DFT results

Formula	Space group	System	Method	Remark	⁶⁹Ga isotropic hyperfine coupling [MHz]	Dipolar hyperfine coupling T(⁶⁹Ga) (A∥ = A_iso + 2T) [MHz]
wurtzite GaN	P63mc	vacancy of Ga next to interstitial H, charge +1, spin 3/2, about Cs symmetry, nucleus: Ga with 4 N at 1.93 to 1.94 Å, 1.94 Å from the atom with the most spin, mean of 2 alike, the higher in isotropic coupling's size of 2 such	PBEsol on HSE06 geometries	a state with opposed spins is lower; the ground state is unsure; the isotropic part lacks core polarization	-30.1	-0.76
beta-Ga2O3	-	C–F defect pair (CO–FO), charge 0, spin 1/2, on the O site with 3 Ga at a mean 1.91 Å and the O site with 3 Ga at a mean 1.87 Å, about C1 symmetry, nucleus: Ga with 1 C at 1.88 Å and 3 O at 1.92 to 1.99 Å, 1.88 Å from the atom with the most spin	HSE06	this charge is never the stable one; the isotropic part lacks core polarization	-248	7.37